Simulation summary

| Compound | Space group | Case | Functional | Remark | Result |
|---|---|---|---|---|---|
| ordered PtSe$_{1.8}$Te$_{0.2}$ | No. 8 | ultrathin sheet, thickness of 2 layers | rVV10 | doubtful | EA 4.9 eV |
| FeSc$_{5}$ | No. 12 | - | r²SCAN | - | lattice parameter a 11.14 Å; b lattice parameter 3.248 Å; cell parameter along the c axis 7.729 Å; crystallographic density D$_{x}$ 3.592 g/cm3; mean NN distance 2.760 Å; β (conventional cell) 112.0 degrees |
| FrNa2Cu3P2 | R-3m | - | BEEF-vdW | doubtful: it includes the strain energy of another functional's geometry | E$_{form}$ -0.3 eV per atom |
| TiNiAl2 | P3m1 | - | GGA-PBEsol | - | density of states within about 0.4 eV of the Fermi energy 0.674 states/eV per atom |
| IrPdSi$_{2}$ (010) | No. 26 | 6.1-Å-thick slab | GGA-PBEsol | - | density of states within about 0.2 eV of the Fermi energy 0.315 states/eV per atom |
| BeMgTe$_{4}$Zn$_{2}$ | No. 156 | Sb$_{Zn}$ center (site 1 of 2), site fraction 1/8 | PBEsol+U | - | theoretical max. energy gap near E$_{F}$ 0.701 eV; theoretical energy gap between occupied and unoccupied states 0.000 eV |
| Ag$_{2}$Ca$_{3}$Mg | No. 123 | - | r²SCAN | - | average volume per atom 27 Å³/atom |
| CuHfTi | - | (110) slab, thickness of about 11 Å, with substitution of the outermost Cu by Au | HSE06 | - | density of states within about 0.2 eV of the Fermi energy 0.431 states/eV per atom; spin polarization ratio near the Fermi energy -4.40 %; maximum site-projected spin moment 1.216 μB |